an O dangling bond (backed by one Si) near the interface of SiO2 on Si(001) under 1.5% biaxial tension, 5.4 Å into the amorphous SiO2 from interface 1 by r²SCAN (remark: one site in one model; shallow levels aren't counted) => thermodynamically stable charge state across the entire band gap of Si -1 e